Tl3Sc3USe8 (R-3m) was studied in r2SCAN+rVV10, where its valence-band separation Ev1 − Ev2 within the VBM spin channel equals 0.03 eV. Fe2P5O15 (Pc) was studied in r2SCAN+U, where its valence-band separation Ev1 − Ev2 within the VBM spin channel equals 0.00 eV and its magnitude of the VBM offset between spin channels equals 1.71 eV. BaReO4 (I41/a) was studied in r2SCAN meta-GGA, where its valence-band separation Ev1 − Ev2 within the VBM spin channel equals 0.00 eV. Within r2SCAN meta-GGA, NaAgF3 (P21/c) is found to have a valence-band separation Ev1 − Ev2 within the VBM spin channel of 0.05 eV.